Calculated properties

| Compound | Space group | System | Theory | Remark | Result |
|---|---|---|---|---|---|
| InGa$_{6}$P$_{7}$ | R3m | - | PBEsol+D3 | - | calculated smallest direct gap 1.188 eV |
| SnSi$_{2}$ | Pmna | +2% uniaxial strain along [010] | OFR2 | - | calculated electronic band gap 0.0 eV |
| ZrNbSe$_{3}$Te | Pm | +3% biaxial strain in the (001) plane, other dimensions held | HSE12s | - | calculated electronic band gap 0.0 eV |
| SrAg$_{2}$SnS$_{3}$Se | P2 | - | DFT-r2SCAN | - | crystal density 4.985 g/cc; average nearest-neighbor distance 2.535 Å; a 7.242 Å; unit cell dimension b 6.961 Å; lattice parameter c 7.894 Å; conventional-cell β 90.61 ° |
| AlSiO$_{3}$ | P$\bar{3}$1m | -2% uniaxial strain along [1-100] | SCAN | - | hole effective mass m$_{h}$* harmonically averaged over directions 0.849 m_e |
| RhSn$_{2}$ | I4/mcm | -1% biaxial strain in the (110) plane | DFT-r2SCAN | - | ε$_{zz}$ (z normal to the (110) plane) 0.789 % |
| Cu$_{2}$GaBSe$_{4}$ | Ama2 | - | PET-MAD-S 1.6 (machine-learned potential) | - | formation energy from the elements -0.3 eV per atom |
| C$_{6}$H$_{4}$Br$_{2}$O$_{2}$S | Pc | +2% biaxial strain in the (001) plane | r²SCAN+D3(BJ) | - | electron band mass 0.99 m_e |
| RbFeF$_{6}$ | R$\bar{3}$ | - | DFT-PBEsol | - | crystal density 3.470 g/cc; average nearest-neighbor distance 1.911 Å; a 7.577 Å; lattice parameter c 7.372 Å; avg. NN distance at the Rb site (12 neighbors) 2.985 Å |
| BaSrHgGe | F$\bar{4}$3m | on the lattice of BaSrHgSn | DFT-HSE06 | - | calculated electronic band gap 0.3 eV |
| C$_{5}$FeS$_{5}$ | C2/c | at 2 GPa | DFT-r2SCAN | - | hole effective mass m$_{h}$* harmonically averaged over directions 1.597 m_e |
| Ag$_{2}$CuAl$_{4}$ | R3m | -3% biaxial strain in the (0001) plane | EAM (force field) | doubtful: it relaxed to a cell whose proportions differ from the given one's by over 8% | atomic volume 16 Å3/atom |
| CaZnGa3 | I-4m2 | - | DFT-HSE06 | - | formation energy from the elements -0.4 eV per atom |
| Sc$_{5}$Co$_{4}$Pd | P4/mmm | - | DFT-PBEsol | - | calculated electronic band gap 0.0 eV |
| TaS2 | R-3m | +2.25% shear strain between [11-20] and [0001] | DFT (LDA) | - | calculated electronic band gap 0.0 eV |
| L12 TmIn$_{3}$ | - | - | DFT-PBEsol | - | formation energy from the elements -0.4 eV per atom |